compound & symmetry & system & functional & remark & result \\
\hline
VSi2 & P6222 & free-standing 0.84 nm thick (0001) film, 4 atomic layers, 300 K, current along [11-20] & RPBE on rescaled r²SCAN geometries & not checked against measurements & ballistic conductance normalised to width 3.70 G₀/nm; ballistic conductance normalised to cross-sectional area 0.336 ×10¹⁵ S/m²; ballistic conductance per unit area relative to bulk 0.806; (σ/τ)/(σ/τ)_bulk at equal constant τ 0.977; relative contribution of the majority spin channel to the total ballistic conductance 37 % \\
cubic AlRu & Pm$\bar{3}$m & isolated 1.81 nm thick (111) slab, thickness 21 atomic layers, two Al-terminated surfaces, T = 300 K, I ∥ [1$\bar{2}$1] & PBEsol + non-self-consistent spin-orbit coupling on rescaled r²SCAN geometries & not checked against measurements & ballistic conductance normalised to width 17.9 G₀/nm; ballistic conductance normalised to cross-sectional area 0.769 ×10¹⁵ S/m²; ballistic conductance per unit area relative to bulk 0.574; (σ/τ)/(σ/τ)_bulk at equal constant τ 0.315 \\
hexagonal CW & P$\bar{6}$m2 & isolated 1.26 nm thick (10$\bar{1}$0) slab, 10 atomic layers thick, inequivalent surfaces, C termination on top, current in the [0001] direction at 300 K & RPBE on rescaled r²SCAN geometries & not checked against measurements; functionals differ widely on its moments & ballistic-limit G/W (chemical potential shift Δμ = -0.2 eV) 10.2 G₀/nm; ballistic-limit G/W (chemical potential shift Δμ = -0.1 eV) 10.5 G₀/nm; ballistic-limit G/W (chemical potential shift Δμ = +0.1 eV) 10.9 G₀/nm; ballistic-limit G/W (chemical potential shift Δμ = +0.2 eV) 10.2 G₀/nm \\
CoSi2 & Fm-3m & free-standing 0.38 nm thick (110) film, 2 atomic layers, 300 K, current along [1-10] & PBEsol on rescaled r²SCAN geometries & not checked against measurements & ballistic-limit G/W (chemical potential shift Δμ = -0.2 eV) 4.91 G₀/nm; ballistic-limit G/W (chemical potential shift Δμ = -0.1 eV) 4.41 G₀/nm; ballistic-limit G/W (chemical potential shift Δμ = +0.1 eV) 3.59 G₀/nm; ballistic-limit G/W (chemical potential shift Δμ = +0.2 eV) 3.26 G₀/nm \\